We ran r²SCAN+U+rVV10 on CuO₃Ta (No. 167) and found that its magnetic moment is 0.0 μB/atom.
When SiTa₆ (No. 65) is calculated with r²SCAN, the theoretical energy band gap is 0.0 eV.
When MoCuAsS (R3m) is calculated with r²SCAN+rVV10, the magnetic moment is 0.0 μB/atom.
We ran r²SCAN on BaFe₂S₄ (No. 70) and found that its E_f is -1.2 eV per atom.
We ran r²SCAN+rVV10 on AuOSc (No. 2) and found that its density ρ is 9.80 g/cm^3, its ΔE vs. competing phases is 96 meV atom⁻¹, its cohesive energy per atom is 6.01 eV per atom and its total density of states (TDOS) at EF is 0.18 per eV per atom.
When manganese arsenide (No. 194) is calculated with r²SCAN, the G-modulus is 41 GPa and the Young's modulus is 104 GPa.
We ran r²SCAN on CoCrIrPdPtZn₃ (No. 99) and found that its density ρ is 12.26 g/cm^3, its cohesive energy per atom is 3.98 eV per atom and its total density of states (TDOS) at EF is 0.435 per eV per atom.
We ran HSE06 on O₃WZn (No. 70) and found that its magnetic moment is 0.0 μB/atom.